compound & case & theory & remark & solute binding energy relative to a substitutional site in bulk Cu, negative if bound [eV] \\
\hline
F at the Σ7 (321)[-111] symmetric tilt grain boundary in fcc Cu & most stable interstitial site, one solute atom per 0.96 nm² & r2SCAN & this method missed its lab check & -0.80 \\